Calculated properties

formula & space group & system & theory & remark & calculated bandgap narrowing [eV] & ΔE$_{VBM}$ (E$_{VBM}$ minus that of the perfect crystal) [eV] & ΔE$_c$ relative to the perfect crystal (positive = higher in energy) [eV] & calculated band gap of the unfaulted crystal [eV] \\
\hline
ZnO (zinc oxide) & P6$_3$mc & (0001) I2 intrinsic stacking fault, 2% biaxial compressive strain in the plane, periodic repeat of 48 Å & HSE06 on r²SCAN geometries & not checked against measurements & 0.033 & 0.016 & -0.017 & 2.523 \\